DFT results

* R-3c LaCuO3(01-12) on Cm InGa3N4(010) [wurtzite (11-20)]: r2SCAN+rVV10 (remark: this method failed a lab check: work of separation) work of separation 2.92 J/m²
* P-4m2 HgCdTe2(100) [zincblende (110)]/P212121 Ag2SiO3(010) stack: r2SCAN+rVV10 work of separation 1.02 J/m², shortest distance across 2.14 Å, interface dipole -0.75 eV
* Fm-3m KCl(110)/Fddd RuAl2(111) stack: r2SCAN+rVV10 work of separation 0.47 J/m², shortest distance across 2.39 Å, interface dipole -2.07 eV
* Pm-3m PrB6(111) on R-3m B6As(0001): r2SCAN+rVV10 (remark: this method failed a lab check: work of separation) work of separation 2.28 J/m²
* P4mm BaTiO3(100)/P4/nmm LaCuOSe(102) stack: r2SCAN+rVV10 work of separation 1.49 J/m², shortest distance across 1.94 Å, interface dipole 0.57 eV
* KBr(110)–Ir(001) interface: r2SCAN+rVV10 (remark: this method failed a lab check: a work of adhesion's change between two substrates) work of separation 0.74 J/m², work of adhesion (at most twice the metal's surface energy) 0.74 J/m², contact angle 142 degrees
* P42/nmc ZrO2(001) on Ibam Ba2ZnSb2(010): r2SCAN+rVV10 work of separation 0.82 J/m², shortest distance across 2.73 Å, interface dipole 1.38 eV
* Pm-3m HfRu(110) on Pca21 Bi2MoO6(100): r2SCAN+rVV10 (remark: this method failed a lab check: work of separation) work of separation 2.96 J/m²